Computed values

1. trigonal barium zirconium iron oxide (Ba3ZrFe2O9) (P-3m1, #164), Ca_Ba defect (site 2 of 2), site fraction 1/9: r2SCAN ⟨d_NN⟩ (dopant site, 12-fold coordination) 2.808 Å
2. cubic HfTiMoCo intermetallic (F-43m, #216), Mo_Hf^0 defect, supercell size: 32 atoms: HSE06 (remark: doubtful) density of electronic states g(E) within roughly 0.4 eV on either side of the Fermi level 0.374 states/eV per atom